Computed values

compound & symmetry & theory & remark & result \\
\hline
HgMgS2 & R3m & DFT (PBEsol) & without LO-TO splitting & highest zone-center phonon frequency 329 cm⁻¹ \\
Ta-Co compound TaCo & R$\bar{3}$m, no. 166 & rSCAN & - & density of states within about 0.2 eV of the Fermi level 0.878 states/eV per atom; mean Fermi velocity 4.286 10⁵ m/s; spin polarisation near the Fermi level -12.45 %; largest spin moment on one atom 1.577 μB \\